Simulation summary

Within HSE06 on r2SCAN+rVV10 geometries, a 180° wall with an (010) wall plane in the polar o-phase (Pca2_1) of Zr₀.₇₅Hf₀.₂₅O₂ (with the tetragonal pattern kept and the polar layers in register, cations ordered with one Hf in each 12-atom cell) (remark: not checked against measurements) is found to have a wall energy of 303.8 mJ/m² and a barrier for the whole wall to move one step (with oxygen staying in its cation tetrahedron) of 26.5 mJ/m².
One impact of a neutral 50 eV Ne atom on uncovered (1̄11) face of HfO₂ in the monoclinic phase (incident along the normal, aimed at a point 0.1 Å from the highest Hf atom, on a line that passes 1.69 Å from O at the top and 0.10 Å from Hf 0.9 Å below the top, slab at 0 K, at the moment of the greatest force on the projectile) was studied in PBEsol on r2SCAN geometries (remark: not checked against measurements; the pseudopotentials make the closest collision's repulsion too high; one trajectory, not a mean), where its potential energy (relative to the slab at rest and the projectile far away) equals 44.39 eV.
The recoil ejection of Cl from the surface of H-terminated Si(100)-(2×1) (one H per dimer atom) after addition of 1.7 HCl per nm² (Cl knocked outward at 0° to the surface normal, no atom higher, 1 Cl-Si bond to the substrate, 1.18 nm² supercell at 0 K) was studied in r2SCAN molecular dynamics (remark: this method missed its lab check on differences between elements' cohesive energies), where its threshold recoil energy equals 4.83 eV and its ratio of the threshold recoil energy to the frozen-atom removal energy equals 1.18.
Within r2SCAN, F-43m SiGe containing 2.2×10²⁰ cm⁻³ of Ga_Ge defects (0.926% of Ge sites) (ordered alloy, neutral dopants in a periodic supercell, undoped r2SCAN lattice parameters, without SOC) (remark: the same calculation in HSE06 missed its lab check) is found to have a calculated change in the band gap on doping (between the host-like band edges) of -0.023 eV.
the gas-phase DEA reaction SiFCl₂I + e⁻ → SiCl₂I⁻ + F was studied in B2GP-PLYP-D3(BJ)//ωB97X-D3(BJ) (remark: not checked against measurements), where its thermochemical threshold energy at 0 K equals 3.38 eV.
Within LAK + Landauer transport, the Σ3 (772̄)//(1 1 10) asymmetric tilt boundary about [11̄0] in body-centered cubic niobium (remark: the same calculation in r2SCAN missed its lab check) is found to have a specific resistance of 0.558 fΩ m², a mean electron reflection probability (incident from the (77-2) grain) of 50.1 %, a mean electron reflection probability (incident from the (1 1 10) grain) of 52.1 % and a Landauer conductance per area of 0.9156 ×10¹⁵ S/m².
TiO₂:Sc,Sb (rutile, 4 Sc_Ti + 4 Sb_Ti in 8 f.u.) (lowest arrangement found, stress-free, space group Cmmm) was studied in PBEsol (remark: not checked against measurements), where its calculated band gap equals 1.58 eV.
Within r2SCAN+rVV10, the reaction O-H* + O-AlCl2* → (O)2AlCl* + HCl (later ligand exchange; following O-H* + AlCl3 → O-AlCl2* + HCl; the grafted Al is bonded to one O and one OH of the surface) on alpha-cristobalite SiO₂ (101) surface, single silanol coverage 4.9 /nm² (1.63 nm² supercell) (remark: not checked against measurements) is found to have a reaction energy (to the separated products) of 1.48 eV, a reaction energy (to the separated products, at the best site found) of 1.37 eV, a reaction energy (to the adsorbed products, before desorption) of 1.26 eV and a desorption energy of the gaseous product of 0.22 eV.
Within HISS, an N dangling bond (backed by three Si) with added H near the interface of Si3N4 on Si(111) (5.1 Å into the a-Si₃N₄ from interface 1) (remark: one site in one model; shallow levels aren't counted; a lower structure may be missing) is found to have a stable charge across the gap of Si of 0.00 e.
vapor-phase BH₃ addition to MoOCl₄ producing MoH(BH₂O)Cl₄ was studied in r2SCAN-D4//ωB97X-D3(BJ) (remark: not checked against measurements; a species has a lower, rearranged form), where its reaction enthalpy at 298 K equals -30.3 kJ/mol.
The reaction SiH4(g) → SiH3* + H* (dissociative adsorption; SiH3 goes to the As atom and H to the Ga atom) at two top atoms that surface each other across a trough (bare Ga and bare As) on unpassivated clean GaAs(110) surface (1.35 nm² supercell) was studied in r2SCAN+rVV10, where its Bader charge of the reacting Ga atom at the transition state equals 0.82 e, its Bader charge of the reacting As atom at the transition state equals -0.92 e, its Bader charge of the reacting Si atom at the transition state equals 2.53 e and its Bader charge of the reacting H atom at the transition state equals -0.45 e.
Within r2SCAN+rVV10//rev-vdW-DF2, deposition of solid Mo from gaseous MoCl₄ and CH₃OH by MoCl₄ + 2 CH₃OH → Mo + 2 HCHO + 4 HCl, with all other species gaseous (remark: this method missed its lab check, putting depositions too far uphill) is found to have an electronic reaction energy of 3.49 eV, a reaction free energy with each gas at 1 bar (200 °C) of 1.21 eV, a reaction free energy with each gas at 1 bar (300 °C) of 0.84 eV and a reaction free energy with each gas at 1 bar (400 °C) of 0.47 eV.